Calculated properties

Crystal & Space group & Method & Computed least direct gap [eV] \\
\hline
RbTaTeO$_6$ & P2/c & hybrid DFT (HSE06) & 4.14 \\